* Ta2CeBa2N6 (No. 139): DFT-r2SCAN electron DOS effective mass 6.8 m0, conduction-band effective DOS at 300 K 4.4e+20 cm⁻³, spacing of the two lowest CBs 0.19 eV, hole eff. mass 1.2 m0, valence-band density-of-states effective mass 5.3 m0, effective density of states for holes at T = 300 K 3.1e+20 cm⁻³
* TaTlFr2O4 (No. 44): r2SCAN+rVV10 electron DOS effective mass 2.4 m0, conduction-band effective DOS at 300 K 9.3e+19 cm⁻³, spacing of the two lowest CBs 0.65 eV, hole eff. mass 1.9 m0, valence-band density-of-states effective mass 3.0 m0, effective density of states for holes at T = 300 K 1.3e+20 cm⁻³
* CoCrV4O12 (P1): r2SCAN+U electron DOS effective mass 6.8 m0, conduction-band effective DOS at 300 K 4.5e+20 cm⁻³, energy separation to the next conduction band of the same spin 0.15 eV, opposite-spin CB edge relative to the overall CB minimum 0.13 eV, hole eff. mass 3.7 m0, valence-band density-of-states effective mass 2.9 m0
* Al2PdCl8 (No. 14): r2SCAN+rVV10 electron DOS effective mass 17 m0, conduction-band effective DOS at 300 K 1.7e+21 cm⁻³, spacing of the two lowest CBs 0.00 eV, hole eff. mass 11 m0, valence-band density-of-states effective mass 11 m0, effective density of states for holes at T = 300 K 9.8e+20 cm⁻³
* PbCdKRb (No. 40): DFT-r2SCAN electron DOS effective mass 0.80 m0, conduction-band effective DOS at 300 K 1.8e+19 cm⁻³, spacing of the two lowest CBs 0.19 eV, hole eff. mass 0.89 m0, valence-band density-of-states effective mass 1.1 m0, effective density of states for holes at T = 300 K 2.8e+19 cm⁻³
* CaGeSeO6 (No. 149): DFT-r2SCAN electron DOS effective mass 0.60 m0, conduction-band effective DOS at 300 K 1.2e+19 cm⁻³, spacing of the two lowest CBs 3.09 eV, hole eff. mass 8.8 m0, valence-band density-of-states effective mass 24 m0, effective density of states for holes at T = 300 K 3e+21 cm⁻³
* YbCaH2Cl2 (No. 99): DFT-r2SCAN electron DOS effective mass 0.67 m0, conduction-band effective DOS at 300 K 1.4e+19 cm⁻³, spacing of the two lowest CBs 1.07 eV, energy offset between the first and second valence bands 0.00 eV
* USr3Na2S6 (No. 12): r2SCAN+rVV10 electron DOS effective mass 9.2 m0, conduction-band effective DOS at 300 K 7e+20 cm⁻³, energy separation to the next conduction band of the same spin 0.02 eV, hole eff. mass 16 m0, valence-band density-of-states effective mass 9.6 m0, effective density of states for holes at T = 300 K 7.5e+20 cm⁻³
* As2Se2S (No. 12): r2SCAN+rVV10 electron DOS effective mass 0.29 m0, conduction-band effective DOS at 300 K 4e+18 cm⁻³, spacing of the two lowest CBs 0.53 eV, hole eff. mass 0.76 m0, valence-band density-of-states effective mass 1.3 m0, effective density of states for holes at T = 300 K 3.9e+19 cm⁻³
* SmTlSe2 (No. 166): r2SCAN+rVV10 electron DOS effective mass 2.7 m0, conduction-band effective DOS at 300 K 1.1e+20 cm⁻³, spacing of the two lowest CBs 0.37 eV, hole eff. mass 0.28 m0, valence-band density-of-states effective mass 0.29 m0, effective density of states for holes at T = 300 K 4e+18 cm⁻³
* C8H13N2O5P (No. 7): r2SCAN+rVV10 electron DOS effective mass 5.2 m0, conduction-band effective DOS at 300 K 3e+20 cm⁻³, spacing of the two lowest CBs 0.00 eV, hole eff. mass 6.1 m0, valence-band density-of-states effective mass 5.0 m0, effective density of states for holes at T = 300 K 2.8e+20 cm⁻³
* SnCuTb3Se7 (No. 173): DFT-r2SCAN electron DOS effective mass 0.97 m0, conduction-band effective DOS at 300 K 2.4e+19 cm⁻³, spacing of the two lowest CBs 0.43 eV, hole eff. mass 0.96 m0, valence-band density-of-states effective mass 1.6 m0, effective density of states for holes at T = 300 K 5.1e+19 cm⁻³